DFT results

GaBaGe (P-6m2) | WC (remark: doubtful: the cell and its end members may not have kept one structure) | alloy formation enthalpy from the P6/mmm parent compounds BaGa<sub>2</sub> and BaGe<sub>2</sub>: -69.33 meV per atom